HfV3 [Fm-3m]; r2SCAN (remark: doubtful); aggregate shear-wave velocity VS: 1.266 km s⁻¹; Debye temperature from elastic constants: 173.2 K
Zr5TeS3 [Cm, no. 8]; PET-OMat-S (machine-learned potential); aggregate shear-wave velocity VS: 2.719 km s⁻¹; Debye temperature from elastic constants: 324.0 K
Ni2Co4PtFe2 [C2/m, no. 12]; EAM (force field); aggregate shear-wave velocity VS: 2.193 km s⁻¹; Debye temperature from elastic constants: 327.0 K
Al4Rh6WMo [I4/mmm, no. 139]; r2SCAN; aggregate shear-wave velocity VS: 3.707 km s⁻¹; Debye temperature from elastic constants: 513.4 K
Sr4PdAu3Zn4 [Pm]; r2SCAN; aggregate shear-wave velocity VS: 1.580 km s⁻¹; Debye temperature from elastic constants: 185.0 K
AlAgCu2Ni [Pm, no. 6]; MACE-MPA-0 (machine-learned potential); aggregate shear-wave velocity VS: 2.307 km s⁻¹; Debye temperature from elastic constants: 322.6 K
PbCs2GeSb2 [Cm, no. 8]; PET-MAD-S 1.6+D3(BJ) (machine-learned potential); aggregate shear-wave velocity VS: 1.556 km s⁻¹; Debye temperature from elastic constants: 151.4 K
Cd4Mg2SSe5 [P1, no. 1]; r2SCAN; aggregate shear-wave velocity VS: 1.851 km s⁻¹; Debye temperature from elastic constants: 206.0 K
Ir8La4Si7Ge [I-42m, no. 121]; PET-MAD-S 1.6 (machine-learned potential); aggregate shear-wave velocity VS: 2.241 km s⁻¹; Debye temperature from elastic constants: 286.6 K
Zn4Ir8TiZrHf2 [Imm2, no. 44]; MACE-MPA-0 (machine-learned potential); aggregate shear-wave velocity VS: 1.582 km s⁻¹; Debye temperature from elastic constants: 214.4 K
PtSc6SeS [P-6, no. 174]; SevenNet-0 (machine-learned potential); aggregate shear-wave velocity VS: 2.401 km s⁻¹; Debye temperature from elastic constants: 299.2 K
Al3Ni2CoZrHf2 [Amm2, no. 38]; SevenNet-0 (machine-learned potential); aggregate shear-wave velocity VS: 1.298 km s⁻¹; Debye temperature from elastic constants: 175.7 K
PtNiZr4Ge2Si2 [Cm, no. 8]; r2SCAN; aggregate shear-wave velocity VS: 3.205 km s⁻¹; Debye temperature from elastic constants: 414.0 K
Ga2Ni5Co [I4/mmm, no. 139]; SevenNet-l3i5 (machine-learned potential); aggregate shear-wave velocity VS: 2.776 km s⁻¹; Debye temperature from elastic constants: 411.4 K
Cd2Cs2SPo2 [C2/m, no. 12]; PBEsol; aggregate shear-wave velocity VS: 1.178 km s⁻¹; Debye temperature from elastic constants: 116.3 K
Cu3CaSi2Ge2O12 [C2/m, no. 12]; r2SCAN; aggregate shear-wave velocity VS: 5.238 km s⁻¹; Debye temperature from elastic constants: 835.4 K
Al2PbGaPt12 [I4/mmm, no. 139]; MACE-MPA-0 (machine-learned potential); aggregate shear-wave velocity VS: 1.807 km s⁻¹; Debye temperature from elastic constants: 241.9 K
Ir4NiPd4 [Imm2]; PET-OMat-S (machine-learned potential); aggregate shear-wave velocity VS: 2.493 km s⁻¹; Debye temperature from elastic constants: 341.5 K
CrNbMo2W2C6 [Cm, no. 8]; r2SCAN; aggregate shear-wave velocity VS: 4.664 km s⁻¹; Debye temperature from elastic constants: 708.1 K
Ag14NiCo [Cmmm, no. 65]; PET-OMat-S (machine-learned potential); aggregate shear-wave velocity VS: 1.616 km s⁻¹; Debye temperature from elastic constants: 211.2 K
PdCr2V [Ama2, no. 40]; SevenNet-l3i5 (machine-learned potential); aggregate shear-wave velocity VS: 2.120 km s⁻¹; Debye temperature from elastic constants: 304.0 K
AuAgPt2W2 [Imma, no. 74]; EAM (force field); aggregate shear-wave velocity VS: 1.296 km s⁻¹; Debye temperature from elastic constants: 172.3 K
Fe3Cr5Mn3Si5 [R3m, no. 160]; MACE-MPA-0 (machine-learned potential); aggregate shear-wave velocity VS: 3.553 km s⁻¹; Debye temperature from elastic constants: 526.4 K
GaAl3Ge4O14 [P1, no. 1]; SevenNet-l3i5 (machine-learned potential); aggregate shear-wave velocity VS: 3.682 km s⁻¹; Debye temperature from elastic constants: 531.8 K